Simulation summary

Task: estimate the r²SCAN+rVV10 result for SF₄/NH-terminated TiN(111), NH filling the next N layer (coverage 1.08 per nm², intact) (remark: an idealized termination).
Answer: deformation energy of the surface 0.04 eV, deformation energy of the adsorbate 0.09 eV, interaction energy of the deformed adsorbate and surface -0.54 eV, nonlocal dispersion term of the adsorption energy -0.22 eV, zero-point energy change on adsorption -0.02 eV and highest harmonic wavenumber of the adsorbate 741 cm-1

Q: What does PBE0-D3(BJ)//ωB97X-D3(BJ) give for the gas-phase dissociation CH2=NH → CH2 + NH (parent molecule: methanimine) (remark: not checked against measurements)?
A: The bond dissociation energy at 0 K is 6.54 eV.

Task: estimate the r²SCAN+rVV10 result for Mg in place of Al paired with Hf in place of Al at the 180° domain wall on (21-30) in wurtzite AlN (an IDB* with a kink every 2½ cells, whose step moves those kinks, charge 0, defect at (0.333, 0.667, 0) and (-0.667, -0.333, 0) of the non-polar parent's cell, one defect per 82 Å² of wall) (remark: not checked against measurements).
Answer: highest overall climb for the wall to pass the defect (easier direction) 1.153 eV, highest overall climb for the wall to pass the defect (harder direction) 1.197 eV and barrier for the same area of wall without the defect 1.025 eV

Task: estimate the optB88-vdW//rev-vdW-DF2 result for the elementary step *RuCl₄ + *AlH₃ → *AlH₃Cl + *RuCl₃ on the Ru(0001) surface (remark: this method puts whole depositions too far uphill).
Answer: reaction energy (each species adsorbed separately) -0.39 eV

Q: What does DFT-HSE06 give for an O self-interstitial (Oᵢ) in alpha-quartz silica (in its lowest form at each charge) (remark: the supercell may bias an open shell's anisotropy; it may have changed its form; not checked against measurements)?
A: The change in formation energy at +2% biaxial strain in the (001) plane (charge -1, Fermi level at the valence band top) is -320 meV.

Task: estimate the LAK on r²SCAN geometries result for an In atom (neighbours O at 2.06, 2.07, 2.10, 2.16 and 2.21 Å; nearest metal Ga at 2.99 Å; 2.66 Å from the defect) at an O vacancy (charge +1; the missing O was bonded to 2 In, 1 Ga and 1 Zn; nearest metals Zn at 1.7 Å, Ga at 1.9 Å, In at 2.3 Å, In at 2.7 Å and Zn at 3.8 Å) in low-density a-InGaZnO₄ (ρ = 5.53 g/cm³) (remark: a learned potential made the glass; this form is never the stable one in HSE06).
Answer: net s spin on the atom (in its PAW sphere) -0.003 electrons, net p spin on the atom (in its PAW sphere) -0.003 electrons and net d spin on the atom (in its PAW sphere) 0.004 electrons

Q: What does DFT-r2SCAN give for Si-substituted SnO₂ (P42/mnm, Sn-site dopant fraction x = 6.25%, N_Si = 1.7×10²¹ cm⁻³) (periodic array of neutral dopants, at the undoped r2SCAN lattice, site symmetry mmm) (remark: not checked against measurements)?
A: The mean nearest-neighbor distance of Si is 1.864 Å, the shortest nearest-neighbor distance of Si is 1.860 Å, the longest nearest-neighbor distance of Si is 1.871 Å, the displacement of Si from the lattice site is 0.00 Å and the mean nearest-neighbor distance of the replaced atom in the undoped host is 2.064 Å.

Task: estimate the PBEsol ΔSCF on r²SCAN+rVV10 geometries result for a surface N atom (bonded to 2 H and Si, and to Al of the adsorbate; donating an H bond to N; 0.1 Å above the adsorbate-free surface's top heavy atom) beside intact adsorbed Al(NMe2)3 on β-Si3N4(0001) with 6.0 NH2 and 6.0 NH per nm² (coverage 0.67 per nm²) (remark: its lab check passed, but had no case like this).
Answer: core-level N 1s binding energy (from the vacuum level of the adsorbate-free surface, calibrated to one measured line) 402.87 eV and core-level N 1s binding-energy shift (relative to the substrate's own line) 2.32 eV

Task: estimate the LAK + Landauer transport result for the hcp Ru(0001) / C2/m Al8Mo3(010) junction (listed from the bottom up, matched at 14:1 surface cells, strained by up to 2.4%, each crystal's close-packed rows turned from the last one's by 9°) (remark: the same calculation in r2SCAN missed its lab check on sharp joins of pure metals; an idealized interface; sensitive to the cell, as the crystal has few channels).
Answer: specific resistance 67.9 fΩ m², mean electron reflection probability (incident from the lower Ru) 99.3 %, mean electron reflection probability (incident from the upper Al8Mo3) 52.7 % and Landauer conductance per area 0.01120 ×10¹⁵ S/m²

Task: estimate the DFT-r2SCAN result for an O vacancy holding one H in amorphous In-Zn oxide (In:Zn = 5:1) (remark: a learned potential made the glass; not checked against measurements; in r2SCAN it would probably ionise first at some sites).
Answer: standard deviation over sites of the lowest single-hop barrier (charge +1, from H on metal to a hydroxyl) 0.33 eV

Task: estimate the optB88-vdW//rev-vdW-DF2 result for NH₃* + F* → NH₂* + HF* on Ir(111) (remark: the same calculation in rev-vdW-DF2 missed its lab check; a lower minimum lies just before the saddle).
Answer: activation barrier from the separately adsorbed reactants 0.86 eV

Q: What does DFT-PBEsol give for ReTaSi (Ima2, #46) (r2SCAN structure, axes c < a < b)?
A: The ballistic conductance per area (across the (001) plane) is 0.128 ×10¹⁵ S/m², the ballistic conductance per area (across the (100) plane) is 0.177 ×10¹⁵ S/m², the ballistic conductance per area (across the (010) plane) is 0.172 ×10¹⁵ S/m², the ballistic conductance per area (across the (110) plane) is 0.178 ×10¹⁵ S/m², the ballistic conductance per area (across the (101) plane) is 0.169 ×10¹⁵ S/m² and the ballistic conductance per area (across the (011) plane) is 0.150 ×10¹⁵ S/m².

Q: What does DFT-PBEsol give for wurtzite ZnO with Sr on 16.7% of the cation sites (stress-free, one quasi-random Zn40Sr8O48 cell, single domain) (remark: not checked against measurements)?
A: The elastic constant C11 is 164 GPa, the elastic constant C12 is 104 GPa, the elastic constant C13 is 94 GPa, the elastic constant C33 is 159 GPa and the elastic constant C44 is 30 GPa.

Q: What does LAK + Boltzmann transport with a constant mean free path give for Ni₄CaB (P6/mmm, #191) (r2SCAN structure) (remark: not checked against measurements)?
A: The transverse orbital magnetoresistance Δρ/ρ (averaged over three axes, with field times mean free path at 100 T nm) is 1.9 %, the transverse orbital magnetoresistance Δρ/ρ (averaged over three axes, with field times mean free path at 1000 T nm) is 48 %, the longitudinal orbital magnetoresistance Δρ/ρ (averaged over three axes, with field times mean free path at 100 T nm) is 0.48 % and the longitudinal orbital magnetoresistance Δρ/ρ (averaged over three axes, with field times mean free path at 1000 T nm) is 8.4 %.

Task: estimate the ωB97M-V//ωB97X-D3(BJ) result for the gas-phase ion-pair formation e⁻ + GeMe2I2 → GeMeI2⁻ + CH3⁺ + e⁻ (remark: not checked against measurements).
Answer: thermochemical threshold energy at 0 K 9.80 eV

Q: What does LAK on r²SCAN geometries give for an O atom (bonded to 1 In, 1 Ga and 2 Zn; 3.82 Å from the defect) at interstitial H (charge +1; as a hydroxyl; nearest metals Zn at 2.4 Å, Zn at 2.5 Å, Zn at 2.6 Å, In at 2.8 Å and In at 3.6 Å) in amorphous In-Ga-Zn-O (In:Ga:Zn = 4:2:3) (remark: such values missed their lab check; a learned potential made the glass; includes a lasting rearrangement of the glass)?
A: The quadrupole coupling C_Q of ¹⁷O is -1.25 MHz.

Task: estimate the r²SCAN+rVV10 result for an unsupported (011) nanosheet comprising 8 cationic layers of orthorhombic Pca21-HfO₂ (polar axis c, with 1 × (O replaced by 2 Cl) on each face per 37 Å² cell) (remark: not checked against measurements; it may have no barrier to the lower form; only metastable).
Answer: effective coordination number in cation layer 1 (counted from the polarization's positive face) 5.7, effective coordination number in cation layer 2 (counted from the polarization's positive face) 6.8, effective coordination number in cation layer 3 (counted from the polarization's positive face) 6.4, effective coordination number in cation layer 4 (counted from the polarization's positive face) 6.4, effective coordination number in cation layer 5 (counted from the polarization's positive face) 6.4 and effective coordination number in cation layer 6 (counted from the polarization's positive face) 6.3

Task: estimate the scalar-relativistic r²SCAN result for the As + Y system (two neutral atoms in free space) (lowest electronic state found, head-on collision, by centre-of-mass energy) (remark: not checked against measurements).
Answer: distance of closest approach (at 1000 eV) 0.618 Å and distance of closest approach (at 3000 eV) 0.4367 Å

Q: What does LAK + a wind-force scattering model give for the jump of one matrix palladium atom into an adjacent vacant palladium site in PdSi (palladium monosilicide) (Pnma, #62) (2.91 Å jump with fractional vector -0.01, -0.5, -0.38) (remark: the same calculation in r2SCAN missed its lab check; its sign is often wrong in transition metals)?
A: The electron-wind coefficient K, the wind's effective charge times the resistivity (negative if pushed along the electron flow) (current along the jump) is -245 μΩ cm.

Q: What does a collision-limit estimate on CCSD(T)//PBE0-D3(BJ) with Lindemann falloff give for the gas-phase reaction Al(Me-amd)Cl2 → Al(CH3NC(CH3)NCH2)Cl2 + H (Me-amd: N,N'-dimethylacetamidinate) (remark: not checked against measurements)?
A: The log10 of an upper bound on the rate constant in s⁻¹ (300 °C, in 100 Pa of N2) is -17.7.

Task: estimate the r²SCAN+rVV10//rev-vdW-DF2 result for Ir(CH2CHCH2) adsorbed on Si-terminated IrSi(011) (axes b < a < c) (remark: the same calculation in rev-vdW-DF2 missed its lab check).
Answer: formation energy (against Ir(s), CH4(g) and H2(g)) 2.50 eV

Q: What does ωB97M-V with measured sublimation enthalpies and rev-vdW-DF2's formation energy of the solid give for TiSi₂(s) formation via TiF₄(g) + 2 Si₂H₆(g) → TiSi₂(s) + 2 SiF₂(g) + 6 H₂(g) (remark: this method missed its lab check)?
A: The reaction enthalpy at 298 K is 0.10 eV.

Task: estimate the B2GP-PLYP-D3(BJ)//ωB97X-D3(BJ) result for the gas-phase dissociative electron attachment e⁻ + Ir(acac)(C2H4) → Ir(C2H4)⁻ + acac (acac: acetylacetonato) (remark: not checked against measurements; a ground state's spin is unsure).
Answer: thermochemical threshold energy at 0 K 3.34 eV

Task: estimate the transition-state theory with Eckart tunneling on PBE0-D3(BJ)//ωB97X-D3(BJ) result for the gas-phase reaction MoCl5 + C6H5OH → Mo(OC6H5)Cl4 + HCl (second reactant: a molecular model of a phenolic hydroxyl; surface modeled: an oxidised carbon mask, or a resist) (remark: not checked against measurements).
Answer: log10 of the rate constant in cm³ molecule⁻¹ s⁻¹ (100 °C, high-pressure limit) -16.6, log10 of the rate constant in cm³ molecule⁻¹ s⁻¹ (200 °C, high-pressure limit) -16.5, log10 of the rate constant in cm³ molecule⁻¹ s⁻¹ (300 °C, high-pressure limit) -16.3 and log10 of the rate constant in cm³ molecule⁻¹ s⁻¹ (400 °C, high-pressure limit) -16.2